1. Cu3TaTe3Se (R3m, no. 160), temperature: 600, bands: hse06, carriers: holes, doping: 19: strained cells' levels (r2SCAN, without spin-orbit coupling) holes' deformation potential 1.2 eV
2. K2BaS2 (P-3m1, no. 164), (0001) facet: r2SCAN surface energy 0.1 J/m2
3. Na4Ga3Ti3O12I (P-43n): HSE06 calculated band gap 5.1 eV
4. LiZr3Co3SnBi2 (P3m1, no. 156), temperature: 900, bands: hse06, carriers: holes, doping: 19: AMSET without the carriers' screening of phonons (r2SCAN's bands fitted to HSE06's, with spin-orbit coupling) Seebeck coefficient with 10¹⁹ holes per cm³ at 900 K by AMSET 537 μV/K, peak power factor with holes at 900 K by AMSET 24.4 μW/(cm K²), peak power factor with holes at 900 K by AMSET along the best axis 27.5 μW/(cm K²), ratio of the best axis's peak power factor with holes at 900 K by AMSET to the worst axis's at that doping 1.3, peak figure of merit with holes at 900 K for an assumed lattice 1.21
5. Cd2Ge2As3P (C2, no. 5), (101) facet: r2SCAN+rVV10 ionization energy 5.2 eV
6. GdFe3O6 (P21/c, no. 14): r2SCAN density 6.31 g/cm³, cohesive energy 5.68 eV/atom
7. ZrI2 (P63/mmc), start: r²SCAN: GW (G0W0 from r2SCAN) calculated band gap 0.8 eV; vs measured: ZrI2 (α (β-MoTe2 type), P21/m): band gap 0.1 eV (approximate, electrical)
8. Be4PoTe3 (P-43m, no. 215): HSE06 calculated least direct gap 2.22 eV
9. ZrTiTe4 (P-3m1, no. 164): r2SCAN+D4 net moment 0.0 μB/atom
10. marcasite-type ruthenium ditelluride (Pnnm, no. 58), temperature: 300: r2SCAN lattice thermal conductivity along c at 300 K by the Boltzmann equation in r2SCAN 26.45 W/(m K)
11. Ti6O9(BO3)N (P-6, no. 174), (11-21) facet: r2SCAN surface energy 1.2 J/m2
12. perovskite Sc3AlN, spin-orbit: if heavy: r2SCAN phonon-limited resistivity at 300 K along the best direction in r2SCAN, with any correction for spin-orbit coupling 22.53 μΩ cm, ratio of the highest to the lowest resistivity by direction in r2SCAN, with any correction for spin-orbit coupling 1.00, phonon-limited resistivity at 77 K by Ziman's formula 1.73 μΩ cm, rise of the phonon-limited resistivity with temperature at 300 K in r2SCAN, with any correction for spin-orbit coupling 0.418 % per K, Drude lifetime of the electrons at 300 K in r2SCAN, with any correction for spin-orbit coupling 22.6 fs, plasma energy in r2SCAN, with any correction for spin-orbit coupling 3.10 eV
13. LaZnAsO (R-3m, no. 166), temperature: 300: Boltzmann equation in PET-MAD, on a structure that the potential relaxed and DFT didn't mean lattice thermal conductivity at 300 K by the Boltzmann equation in a learned potential 6.03 W/(m K), lattice thermal conductivity in its best direction at 300 K by the Boltzmann equation in a learned potential 7.09 W/(m K), lattice thermal conductivity in its worst direction at 300 K by the Boltzmann equation in a learned potential 3.91 W/(m K), ratio of the best direction's lattice thermal conductivity to the worst's at 300 K by the Boltzmann equation in a learned potential 1.81, mean lattice thermal conductivity with one isotope of each element at 300 K by the Boltzmann equation in a learned potential 6.08 W/(m K), mean width of the phonons, as a share of their frequency, at 300 K by the Boltzmann equation in a learned potential 2.31 %
14. Ni2Be3Si (R-3m, no. 166): r2SCAN resistivity at 300 K of a square wire 8 nm wide in r2SCAN 19.4 μΩ cm
15. Ag2Nb3S5F (P63cm, no. 185): HSE06 calculated band gap 0.7 eV
16. In4BiTe2 (I41/amd, no. 141): r2SCAN+rVV10, with independent particles film's extinction coefficient k at 193 nm 1.79, film's refractive index n at 193 nm 0.82